Simulation summary

According to r2SCAN+rVV10, the reaction C2H5* → H* + C2H4(g) (β-hydride elimination; the group's β H atom goes to a surface P atom that is bonded to its site) at two bonded surface atoms (Ga-C2H5 and bare P) on GaP (110) surface, otherwise clean (1.25 nm² slab cell) has a TS distance between the H and P atoms that become bonded of 1.55 Å, a R(C-H) in the transition-state geometry, bond broken of 1.67 Å, a TS bond length of the shorter of the two Ga–C bonds that are cleaved of 2.05 Å, a transition-state interatomic distance of the Ga–C bond broken in the reaction, larger of two values of 2.85 Å and a lower bound on the magnitude of the imaginary frequency at the transition state of 858 cm^-1.